{"compound": "gas-phase protolytic ligand exchange between WBr5 and CH3CH(CH3)OH forming W(CH3CH(CH3)O)Br4 and HBr", "method": "ωB97M-V//ωB97X-D3(BJ)", "κ_Eck at 100 °C for the highest-lying TS": 1, "κ_Eck at 200 °C for the highest-lying TS": 1, "κ_Eck at 300 °C for the highest-lying TS": 1, "κ_Eck at 400 °C for the highest-lying TS": 1}
{"compound": "Ru(CO)3 + HF → RuHF(CO)3 (gas phase, oxidative addition)", "method": "ωB97M-V//ωB97X-D3(BJ)", "κ_Eck at 100 °C for the highest-lying TS": 1, "κ_Eck at 200 °C for the highest-lying TS": 1, "κ_Eck at 300 °C for the highest-lying TS": 1, "κ_Eck at 400 °C for the highest-lying TS": 1}
{"compound": "the gas-phase protolysis TaCp(CO)4 + HCl → TaCl(CO)4 + CpH", "method": "ωB97M-V//ωB97X-D3(BJ)", "κ_Eck at 100 °C for the highest-lying TS": 1, "κ_Eck at 200 °C for the highest-lying TS": 1, "κ_Eck at 300 °C for the highest-lying TS": 1, "κ_Eck at 400 °C for the highest-lying TS": 1}
{"compound": "insertion reaction SiH(CH3)3 + SiF2 → CH3Si(CH3)2SiHF2 in the gas phase", "method": "ωB97M-V//ωB97X-D3(BJ)", "κ_Eck at 100 °C for the highest-lying TS": 1.1, "κ_Eck at 200 °C for the highest-lying TS": 1.1, "κ_Eck at 300 °C for the highest-lying TS": 1.1, "κ_Eck at 400 °C for the highest-lying TS": 1}
{"compound": "gas-phase protolysis Ta((CH3)3CN)(N(CH3)2)3 + CH3OH → Ta((CH3)3CN)(N(CH3)2)2(CH3O) + HN(CH3)2", "method": "ωB97M-V//ωB97X-D3(BJ)", "κ_Eck at 100 °C for the highest-lying TS": 1, "κ_Eck at 200 °C for the highest-lying TS": 1, "κ_Eck at 300 °C for the highest-lying TS": 1, "κ_Eck at 400 °C for the highest-lying TS": 1}
{"compound": "the gas-phase abstraction Rh(Me-amd)(CO)2 + CH3 → Rh(CH3NC(CH2)NCH3)(CO)2 + CH4", "system": "Me-amd: N,N'-dimethylacetamidinate", "method": "ωB97M-V//ωB97X-D3(BJ)", "κ_Eck at 100 °C for the highest-lying TS": 9.1, "κ_Eck at 200 °C for the highest-lying TS": 3.6, "κ_Eck at 300 °C for the highest-lying TS": 2.4, "κ_Eck at 400 °C for the highest-lying TS": 1.9}
{"compound": "gas-phase reaction EtCpRh(CO)2 + PH3 → Rh(PH2)(CO)2 + EtCpH", "system": "EtCpH: 1-ethylcyclopentadiene", "method": "ωB97M-V//ωB97X-D3(BJ)", "κ_Eck at 100 °C for the highest-lying TS": 1, "κ_Eck at 200 °C for the highest-lying TS": 1, "κ_Eck at 300 °C for the highest-lying TS": 1, "κ_Eck at 400 °C for the highest-lying TS": 1}
{"compound": "the gas-phase abstraction GeCl4 + GeH3 → GeCl3 + GeH3Cl", "method": "ωB97M-V//ωB97X-D3(BJ)", "κ_Eck at 100 °C for the highest-lying TS": 1.1, "κ_Eck at 200 °C for the highest-lying TS": 1.1, "κ_Eck at 300 °C for the highest-lying TS": 1, "κ_Eck at 400 °C for the highest-lying TS": 1}
{"compound": "gas-phase proton-transfer reaction GeCl4 + PH3 → GeCl3PH2 + HCl", "method": "ωB97M-V//ωB97X-D3(BJ)", "κ_Eck at 100 °C for the highest-lying TS": 1.9, "κ_Eck at 200 °C for the highest-lying TS": 1.5, "κ_Eck at 300 °C for the highest-lying TS": 1.3, "κ_Eck at 400 °C for the highest-lying TS": 1.2}
{"compound": "gas-phase proton-transfer reaction SiH2FN(CH3)2 + HF → SiHF2N(CH3)2 + H2", "method": "ωB97M-V//ωB97X-D3(BJ)", "κ_Eck at 100 °C for the highest-lying TS": 1.9, "κ_Eck at 200 °C for the highest-lying TS": 1.5, "κ_Eck at 300 °C for the highest-lying TS": 1.3, "κ_Eck at 400 °C for the highest-lying TS": 1.2}
{"compound": "Si(CH2CH3)(CH3)3 + Zn(C2H5)2 → Si(CH2CH3)2(CH3)2 + Zn(C2H5)(CH3) (gas-phase ligand exchange)", "method": "ωB97M-V//ωB97X-D3(BJ)", "κ_Eck at 100 °C for the highest-lying TS": 1, "κ_Eck at 200 °C for the highest-lying TS": 1, "κ_Eck at 300 °C for the highest-lying TS": 1, "κ_Eck at 400 °C for the highest-lying TS": 1}
{"compound": "gas-phase ligand exchange Ti(N(CH3)2)2Cl2 + SiH2Cl2 → Ti(N(CH3)2)Cl3 + SiH2ClN(CH3)2", "method": "ωB97M-V//ωB97X-D3(BJ)", "κ_Eck at 100 °C for the highest-lying TS": 1, "κ_Eck at 200 °C for the highest-lying TS": 1, "κ_Eck at 300 °C for the highest-lying TS": 1, "κ_Eck at 400 °C for the highest-lying TS": 1}
{"compound": "the gas-phase protolysis SiHCl2NH2 + NH3 → SiHCl(NH2)2 + HCl", "method": "ωB97M-V//ωB97X-D3(BJ)", "κ_Eck at 100 °C for the highest-lying TS": 1, "κ_Eck at 200 °C for the highest-lying TS": 1, "κ_Eck at 300 °C for the highest-lying TS": 1, "κ_Eck at 400 °C for the highest-lying TS": 1}
{"compound": "gas-phase abstraction Rh(cod)Cp + F → Rh(cyclo[CH2CH2CHCHCH2CHCHCH])Cp + HF", "system": "cod: 1,5-cyclooctadiene", "method": "ωB97M-V//ωB97X-D3(BJ)", "κ_Eck at 100 °C for the highest-lying TS": 1, "κ_Eck at 200 °C for the highest-lying TS": 1, "κ_Eck at 300 °C for the highest-lying TS": 1, "κ_Eck at 400 °C for the highest-lying TS": 1}
{"compound": "B(CH2CH3)(CH3)2 + Zn(C2H5)2 → B(CH2CH3)2(CH3) + Zn(C2H5)(CH3) (gas-phase ligand exchange)", "method": "ωB97M-V//ωB97X-D3(BJ)", "κ_Eck at 100 °C for the highest-lying TS": 1, "κ_Eck at 200 °C for the highest-lying TS": 1, "κ_Eck at 300 °C for the highest-lying TS": 1, "κ_Eck at 400 °C for the highest-lying TS": 1}
{"compound": "gas-phase abstraction pathway from TiF4 + GeH3 to TiF3 + GeH3F", "method": "ωB97M-V//ωB97X-D3(BJ)", "κ_Eck at 100 °C for the highest-lying TS": 1, "κ_Eck at 200 °C for the highest-lying TS": 1, "κ_Eck at 300 °C for the highest-lying TS": 1, "κ_Eck at 400 °C for the highest-lying TS": 1}